crystal & symmetry & theory & remark & bulk modulus B [GPa] \\
\hline
ordered Hf0.8Zr0.2S1.2Se0.8 & P3m1 & PET-MAD-S 1.6+D3(BJ) (machine-learned potential) & - & 36 \\
CuIn3N2S2 & P-4m2 & SevenNet-l3i5 (machine-learned potential) & - & 94 \\
Mg2AsN3 & Cmc2_1 & PET-OMAD-S (machine-learned potential) & - & 133 \\
ordered Mg0.4Zn0.6O & Cm & DFT (PBEsol) & - & 134 \\
NbMoNi4Si6 & Pm & DFT (PBEsol) & doubtful: it relaxed to a cell whose proportions differ from the given one's by over 8% & 179 \\
In5N4P & R3m & DFT (PBEsol) & - & 113 \\
LiZrPdAl & F-43m & DFT (PBEsol) & - & 123 \\
RbLiTa2O6 & Pmm2 & DFT (PBEsol) & - & 165 \\